We ran DFT-LDA on neutral antisite Ge on the Mg sublattice (site 2 of 2) in ordered MgGe0.5Si0.5O3 (R3) (40-atom host supercell) and found that its mean outward relaxation of the nearest neighbours around the defect is 0.115 Å and its maximum atomic displacement in the host lattice is 0.133 Å.

We ran r²SCAN on neutral antisite Co on the Ni sublattice in CoNiSi4 (R-3m) (24-atom host supercell) and found that its mean outward relaxation of the nearest neighbours around the defect is -0.027 Å and its maximum atomic displacement in the host lattice is 0.028 Å.

When neutral antisite In on the As sublattice (site 1 of 2) in In3As2Sb (P3m1) (24-atom host supercell) is calculated with r²SCAN, the mean outward relaxation of the nearest neighbours around the defect is 0.116 Å and the maximum atomic displacement in the host lattice is 0.161 Å.

We ran r²SCAN on neutral antisite Ti on the Hf sublattice in ordered Hf0.25Zr0.5Ti0.25N (P2/m) (32-atom host supercell) and found that its mean outward relaxation of the nearest neighbours around the defect is -0.019 Å and its maximum atomic displacement in the host lattice is 0.047 Å.

We ran GGA-PBEsol on a neutral As vacancy (next to 2 Al and 2 Ga) in ordered Ga0.75Al0.25As (Amm2) (32-atom host supercell) and found that its mean outward relaxation of the nearest neighbours around the defect is -0.282 Å and its maximum atomic displacement in the host lattice is 0.370 Å.

When a neutral Na vacancy in O3-NaScO2 (28-atom host supercell) is calculated with GGA-PBE, the mean outward relaxation of the nearest neighbours around the defect is 0.066 Å and the maximum atomic displacement in the host lattice is 0.067 Å.

When a neutral Au vacancy (site 2 of 3) in Au5CuSn6 (P-3m1) (36-atom host supercell) is calculated with GGA-PBEsol, the mean outward relaxation of the nearest neighbours around the defect is -0.122 Å and the maximum atomic displacement in the host lattice is 0.134 Å.

When a neutral N-on-Ga antisite in wurtzite GaN (P63mc) (36-atom cell) is calculated with GGA-PBEsol, the mean outward relaxation of the nearest neighbours around the defect is 0.035 Å and the maximum atomic displacement in the host lattice is 0.221 Å.

We ran GGA-PBEsol on a neutral Pd vacancy in CoPdNi (P3m1) (27-atom host supercell) and found that its mean outward relaxation of the nearest neighbours around the defect is -0.032 Å and its maximum atomic displacement in the host lattice is 0.058 Å.

We ran r²SCAN on a neutral Cu vacancy in delafossite CuGaO2 (R-3m) (28-atom cell) and found that its mean outward relaxation of the nearest neighbours around the defect is 0.034 Å and its maximum atomic displacement in the host lattice is 0.063 Å.

When a neutral O vacancy (site 1 of 4) in Bi2ZrWO8 (C2) (24-atom host supercell) is calculated with GGA-PBEsol, the mean outward relaxation of the nearest neighbours around the defect is 0.244 Å and the maximum atomic displacement in the host lattice is 0.351 Å.

When a neutral Ge vacancy (site 2 of 6) in Ge6Si5C (P3m1) (36-atom host supercell) is calculated with GGA-PBEsol, the mean outward relaxation of the nearest neighbours around the defect is -0.442 Å and the maximum atomic displacement in the host lattice is 0.500 Å.

We ran GGA-PBE on a neutral Si vacancy (next to 4 Si) in SnSi3 (P-4m2) (32-atom cell) and found that its mean outward relaxation of the nearest neighbours around the defect is -0.364 Å and its maximum atomic displacement in the host lattice is 0.428 Å.

We ran GGA-PBEsol on a neutral Hg vacancy (next to 3 S and 1 Se) in Hg2Zn4S5Se (Cm) (36-atom host supercell) and found that its mean outward relaxation of the nearest neighbours around the defect is -0.294 Å and its maximum atomic displacement in the host lattice is 0.329 Å.

When a neutral O vacancy (site 2 of 4) in ordered Mg2Hf0.5Ti0.5O4 (P2221) (28-atom host supercell) is calculated with r²SCAN, the mean outward relaxation of the nearest neighbours around the defect is 0.012 Å and the maximum atomic displacement in the host lattice is 0.055 Å.

We ran GGA-PBE on a neutral Cd-on-Mg antisite in MgCd2ZnTe4 (P1) (32-atom cell) and found that its mean outward relaxation of the nearest neighbours around the defect is 0.041 Å and its maximum atomic displacement in the host lattice is 0.049 Å.